At the LDA level, a sheet of BO2N (-1% uniaxial strain in its plane, at right angles to a shortest lattice vector) shows an energy relative to the unstrained structure of 0.877 meV atom⁻¹ and a 2D uniaxial stress σ (positive in tension) of -1.554 N/m.

At the PBE level, BaCoSO (space group Cmcm) (+2% biaxial strain in the (100) plane, other dimensions held) (remark: doubtful) shows an energy relative to the unstrained structure of 6.758 meV atom⁻¹.

According to PET-OMAD-S+D3(BJ) (machine-learned potential), Y2ScInN4 (space group I4/mmm) (+2% biaxial strain in the (110) plane, other dimensions held) has an energy relative to the unstrained structure of 12.72 meV atom⁻¹ and a direction-averaged in-plane stress σip (positive for tension) of 7.623 GPa.

At the SevenNet-l3i5 (machine-learned potential) level, 6H-SiC (space group P6_3mc, #186) (+3.6% shear strain between [11-20] and [0001]) shows an energy relative to the unstrained structure of 4.543 meV atom⁻¹ and a τ of 3.854 GPa.

According to rigid-ion Morse (force field), Sn2GeSiO8 (space group Cmmm, #65) (-3% uniaxial strain along [010], other dimensions held) has an energy relative to the unstrained structure of 15.99 meV atom⁻¹ and a uniaxial normal stress (compression negative) of -17.31 GPa.

According to GFN1-xTB (tight binding), SiGe (space group R-3m, #166) (-1.5% biaxial strain in the (11-20) plane, other dimensions held) has an energy relative to the unstrained structure of 6.282 meV atom⁻¹ and a direction-averaged in-plane stress σip (positive for tension) of -2.988 GPa.

According to PBE, RuPdSi2 (space group P2_1/m, #11) (+2% biaxial strain in the (001) plane, other dimensions held) has an energy relative to the unstrained structure of 13.25 meV atom⁻¹ and a direction-averaged in-plane stress σip (positive for tension) of 7.181 GPa.

According to MACE-MPA-0 (machine-learned potential), Ag3Co (space group P-6m2, #187) (+1% biaxial strain in the (0001) plane) has an energy relative to the unstrained structure of 2.055 meV atom⁻¹ and a direction-averaged in-plane stress σip (positive for tension) of 1.947 GPa.

According to MACE-MPA-0 (machine-learned potential), CuNiCo2 (space group R3m, #160) (+1.6% biaxial strain in the (10-10) plane) has an energy relative to the unstrained structure of 5.569 meV atom⁻¹ and a direction-averaged in-plane stress σip (positive for tension) of 4.834 GPa.

According to EAM (force field), Al3Cu2 (space group P-3m1, #164) (+0.8% biaxial strain in the (0001) plane) has an energy relative to the unstrained structure of 0.818 meV atom⁻¹ and a direction-averaged in-plane stress σip (positive for tension) of 1.029 GPa.

At the LDA level, Se (space group P3_121, #152) (+1% biaxial strain in the (0001) plane) shows an energy relative to the unstrained structure of 0.476 meV atom⁻¹ and a direction-averaged in-plane stress σip (positive for tension) of 0.417 GPa.

According to PET-OMAD-S (machine-learned potential), Ca2SrF6 (space group I4/mmm, #139) (-1.5% uniaxial strain along [100]) has an energy relative to the unstrained structure of 0.943 meV atom⁻¹ and a uniaxial normal stress (compression negative) of -1.447 GPa.

According to EAM (force field), Co3Ta (space group R-3m, #166) (+3% uniaxial strain along [0001]) has an energy relative to the unstrained structure of 8.592 meV atom⁻¹ and a uniaxial normal stress (compression negative) of 7.552 GPa.

According to PBE, MoWN2 (space group C2/m, #12) (+1% uniaxial strain along [010], other dimensions held) has an energy relative to the unstrained structure of 1.582 meV atom⁻¹ and a uniaxial normal stress (compression negative) of 5.948 GPa.

At the r2SCAN level, nitratine (NaNO3) (space group R-3c) (+1% uniaxial strain along [11-20]) shows an energy relative to the unstrained structure of 0.106 meV atom⁻¹ and a uniaxial normal stress (compression negative) of 0.413 GPa.

According to GFN1-xTB (tight binding), a sheet of C (-3% biaxial strain in its plane) has an energy relative to the unstrained structure of 77.07 meV atom⁻¹ and a mean normal membrane stress (tension positive) of -16.93 N/m.

According to PET-OMat-S (machine-learned potential), BaBiO2Cl (space group Cmcm) (-1% biaxial strain in the (001) plane) has an energy relative to the unstrained structure of 1.116 meV atom⁻¹ and a direction-averaged in-plane stress σip (positive for tension) of -0.788 GPa.

At the MACE-MPA-0 (machine-learned potential) level, TaVCN (space group Pmm2) (+1.5% uniaxial strain along [100], other dimensions held) shows an energy relative to the unstrained structure of 4.316 meV atom⁻¹ and a uniaxial normal stress (compression negative) of 9.040 GPa.

According to PET-OMAD-S (machine-learned potential), C54 TiSi2 (+3% uniaxial strain along [001]) has an energy relative to the unstrained structure of 12.07 meV atom⁻¹ and a uniaxial normal stress (compression negative) of 9.070 GPa.

At the MACE-MPA-0 (machine-learned potential) level, weberite-type TaY3O7 (space group C222_1, #20) (-1.5% biaxial strain in the (001) plane) shows an energy relative to the unstrained structure of 4.256 meV atom⁻¹ and a direction-averaged in-plane stress σip (positive for tension) of -3.379 GPa.

According to PBEsol, TaTlS3 (space group Pnma, #62) (+1.5% uniaxial strain along [100]) has an energy relative to the unstrained structure of 0.266 meV atom⁻¹ and a uniaxial normal stress (compression negative) of 0.323 GPa.

At the PBEsol level, LaKSiS4 (space group P2_1/m, #11) (-0.5% uniaxial strain along [100]) shows an energy relative to the unstrained structure of 0.089 meV atom⁻¹ and a uniaxial normal stress (compression negative) of -0.181 GPa.

According to revPBE, RbOH (space group Cmcm, #63) (-2% biaxial strain in the (001) plane) (remark: doubtful: it relaxed to a cell whose proportions differ from the given one's by over 8%) has an energy relative to the unstrained structure of 1.208 meV atom⁻¹ and a direction-averaged in-plane stress σip (positive for tension) of -0.478 GPa.

According to MACE-MPA-0 (machine-learned potential), Ca3In (space group Fm-3m) (+2% biaxial strain in the (001) plane, other dimensions held) has an energy relative to the unstrained structure of 3.326 meV atom⁻¹ and a direction-averaged in-plane stress σip (positive for tension) of 0.782 GPa.

At the PET-OMAD-S (machine-learned potential) level, GeSiN2O (space group Cc, #9) (+3% biaxial strain in the (010) plane) shows an energy relative to the unstrained structure of 18.85 meV atom⁻¹ and a direction-averaged in-plane stress σip (positive for tension) of 7.730 GPa.

At the PET-OMAD-S (machine-learned potential) level, NbTaZr2Si4 (space group P2/m, #10) (-2% biaxial strain in the (100) plane) shows an energy relative to the unstrained structure of 4.619 meV atom⁻¹ and a direction-averaged in-plane stress σip (positive for tension) of -2.288 GPa.

According to MACE-MPA-0 (machine-learned potential), a sheet of ReMo2S3Se3 (-2% biaxial strain in its plane) has an energy relative to the unstrained structure of 14.51 meV atom⁻¹ and a mean normal membrane stress (tension positive) of -3.899 N/m.

At the PET-OMat-S (machine-learned potential) level, Co9Mg5P7 (space group P-6, #174) (+2% uniaxial strain along [0001], other dimensions held) shows an energy relative to the unstrained structure of 3.085 meV atom⁻¹ and a uniaxial normal stress (compression negative) of 3.910 GPa.

At the PBEsol level, WSnNa6O8 (space group P2, #3) (+2.4% biaxial strain in the (001) plane) shows an energy relative to the unstrained structure of 7.519 meV atom⁻¹ and a direction-averaged in-plane stress σip (positive for tension) of 3.878 GPa.

According to PBE, In2Ge2O7 (space group Fd-3m) (+0.5% biaxial strain in the (110) plane) has an energy relative to the unstrained structure of 0.515 meV atom⁻¹ and a direction-averaged in-plane stress σip (positive for tension) of 1.455 GPa.

According to MACE-MPA-0 (machine-learned potential), AlIn5Pt3 (space group P3m1, #156) (-1.5% uniaxial strain along [0001], other dimensions held) has an energy relative to the unstrained structure of 1.938 meV atom⁻¹ and a uniaxial normal stress (compression negative) of -1.922 GPa.

At the PET-OMat-S (machine-learned potential) level, Ti3HfN4 (space group Cmmm, #65) (+2% biaxial strain in the (100) plane) shows an energy relative to the unstrained structure of 12.16 meV atom⁻¹ and a direction-averaged in-plane stress σip (positive for tension) of 9.479 GPa.